Simulation summary

Calculations on intact adsorbed InMe2(OiPr) on α-cristobalite SiO2 (101) with silanol number αOH = 4.9 nm⁻² (single silanols) (adsorbed at a surface density of 0.61 × 10¹⁴ per cm²) with r2SCAN on r2SCAN+rVV10 geometries (remark: at best metastable, as a reacted form is lower) yield a shift of the vacuum level by the adsorbate (relative to the adsorbate-free surface) of -0.51 eV. Calculations on an ordered monolayer of the carboxylic acid C5H10O2 (R-COOH → RCOO* + ½ H2, R = butyl) on pristine (110) face of NiAl (Γ = 4.33 molecules nm⁻², 1/cell) with BEEF-vdW on rev-vdW-DF2 geometries (remark: not checked against measurements) yield a reaction energy per molecule (from the uncoated surface and the gas, negative if favourable) of -1.63 eV and a work function of the uncoated surface of 4.93 eV. Calculations on substitutional hafnium on the aluminum site neighboring substitutional zirconium on the aluminum site in wurtzite aluminum nitride (P63mc) (charge -1, spin 1/2, about Cs symmetry, nucleus: Zr with 5 N at 2.11 to 2.67 Å, part of the defect and with the most spin) with HSE06 (remark: hardly checked against measurements for such a metal; the orbital term is left out, and may be large; the isotropic part lacks core polarization) yield an axial ⁹¹Zr hyperfine coupling b (A∥ = a + 2b) of 9.70 MHz. With HISS, we obtain for substitutional magnesium on the indium site neighboring an oxygen vacancy in cubic indium(III) oxide (6-fold O-coordinated In site, mean distance 2.19 Å, total magnetic moment 1 μB for q = +2 and 0 μB for q = +1, metastable configuration for q = +1) (remark: such values missed their lab check) a vertical emission energy if radiative (electron capture at charge +2) of 1.31 eV.